formula & symmetry & case & functional & remark & result \\
\hline
chalcopyrite LiAlTe2 & - & Al_Li center & r2SCAN+rVV10 with HSE06 band edges & - & emission width at 300 K (hole capture at charge +1) 0.40 eV \\
rutile GeO2 & - & Al_Ge center & r2SCAN with HSE06 band edges & further charges may be stable & emission width at 300 K (electron capture at charge 0) 0.66 eV \\
geikielite (MgTiO3) & R-3 & v_O center & r2SCAN with HSE06 band edges & further charges may be stable & emission width at 300 K (hole capture at charge +1) 0.68 eV \\
La6WO12 & R-3 & N_O center, 18f (0.04, 0.86, 0.89) & r2SCAN with HSE06 band edges & - & emission width at 300 K (electron capture at charge 0) 0.74 eV \\
rock-salt PbS & - & v_S center & r2SCAN+rVV10 with HSE06 band edges & further charges may be stable & emission width at 300 K (hole capture at charge 0) 0.27 eV \\
clinobarylite (BaBe2Si2O7) & - & O_i center & r2SCAN with HSE06 band edges & - & emission width at 300 K (electron capture at charge -1) 1.08 eV \\
tetragonal AgGaS2 & - & S_Ga center & HSE06 hybrid DFT & - & emission width at 300 K (electron capture at charge 0) 0.34 eV \\
beta-Ga2Se3 & Cc & v_Ga center, 4a (0, 0.09, 0) & r2SCAN with HSE06 band edges & - & emission width at 300 K (hole capture at charge -2) 0.51 eV \\
BaGa4O7 & Pmn21 & K_Ba center & r2SCAN with HSE06 band edges & further charges may be stable & emission width at 300 K (electron capture at charge 0) 0.67 eV \\
BaAgTeF & P4/nmm & vanadium-for-Ag substitution & r2SCAN+rVV10 with HSE06 band edges & - & emission width at 300 K (hole capture at charge 0) 0.30 eV \\
langasite-type Ca3Al3NbSi2O14 & - & Ti_Al center & r2SCAN with HSE06 band edges & - & emission width at 300 K (hole capture at charge 0) 0.72 eV \\
alpha-B & R-3m & Si on B's site, site 18h at 0.14 0.86 0.14 & r2SCAN with HSE06 band edges & - & emission width at 300 K (hole capture at charge 0) 0.48 eV \\
Ba2MgC6O6N6 & R-3 & Co on Mg's site & r2SCAN with HSE06 band edges & - & emission width at 300 K (electron capture at charge +1) 0.67 eV \\
BaSi6N8 & Imm2 & C on N's site, site 4d at 0 0.32 0.14 & r2SCAN with HSE06 band edges & - & emission width at 300 K (electron capture at charge 0) 0.58 eV \\
bixbyite In2O3 & - & Ru_In center, 8a (0, 0, 0) & HSE06 hybrid DFT & - & emission width at 300 K (electron capture at charge +2) 0.54 eV \\
2H-MoS2 & P63/mmc & Ba_Mo center & r2SCAN+rVV10 with HSE06 band edges & further charges may be stable & emission width at 300 K (electron capture at charge 0) 0.18 eV \\
Ga2Al2As2O9 & Pbam & v_O center, crystallographic site 2c, frac. coords. [0, 0.5, 0] & r2SCAN with HSE06 band edges & - & emission width at 300 K (hole capture at charge -1) 0.61 eV \\
ScGeSbO6 & P42nm & N_O center, crystallographic site 4c, frac. coords. [0.18, 0.18, 0.49] & r2SCAN with HSE06 band edges & - & emission width at 300 K (hole capture at charge -1) 0.62 eV \\
Zn3Mo2O9 & P21/m & Cl_O center, atomic position 2e: 0.58, 0.25, 0.16 & r2SCAN with HSE06 band edges & further charges may be stable & emission width at 300 K (hole capture at charge 0) 0.67 eV \\
PrErH2Cl4 & P-6m2 & v_Cl center, Wyck. 2h, x/a = 1/3, y/b = 2/3, z/c = 0.37 & r2SCAN+rVV10 with HSE06 band edges & further charges may be stable & emission width at 300 K (hole capture at charge 0) 0.55 eV \\
SrPTe3 & P21/c & v_Sr center & r2SCAN+rVV10 with HSE06 band edges & further charges may be stable & emission width at 300 K (electron capture at charge -1) 0.39 eV \\
chalcopyrite MgSiP2 & - & v_P center & r2SCAN with HSE06 band edges & - & emission width at 300 K (hole capture at charge 0) 0.31 eV \\
Li4UO5 & I4/m & H_i center & r2SCAN with HSE06 band edges & - & emission width at 300 K (hole capture at charge 0) 0.65 eV \\
Al5C3N & P63mc & v_C center, 2b site (1/3, 2/3, 0.98) & r2SCAN with HSE06 band edges & further charges may be stable & emission width at 300 K (hole capture at charge +1) 0.47 eV \\